First-principles data

AgCd2GaSe2S2 (Cm) | r²SCAN+rVV10 | ω_max: 371 cm⁻¹ | maximum ωLO(Γ): 369 cm⁻¹ | first moment of the normalized phonon density of states: 153 cm⁻¹ | Debye temp. (from avg. phonon frequency): 293 K | largest gap in the phonon spectrum: 45 cm⁻¹ | ZPE: 28.4 meV per atom
Sr₃Be₂O₅ (P2₁/c), electrons | r²SCAN + spin-orbit coupling | 900 K Seebeck coefficient when doped to 1e+18 carriers per cubic centimeter: -538 uV/K | 900 K Seebeck coefficient when doped to 1e+19 carriers per cubic centimeter: -341 uV/K | 900 K Seebeck coefficient when doped to 1e+20 carriers per cubic centimeter: -160 uV/K
Cs₂Gd₆N₂Te₇ (C2/m) | r²SCAN+rVV10 | specific heat at constant volume at 298 K: 0.188 J g⁻¹ K⁻¹
Ti₃GaC₂ (P6₃/mmc) | r2SCAN | relative increase in electrical resistivity with temperature at 300 K: 0.41 % per K | electrical resistivity at 77 K: 2.4 uOhm cm | electrical resistivity ρ at 300 K of a 8 nm wire oriented along the most favourable of the three axes: 25 uOhm cm | current-weighted carrier mean free path ℓ (300 K): 10 nm | Drude scattering time τ at 300 K: 20 fs | κe (Wiedemann–Franz, 300 K): 38 W/(m·K)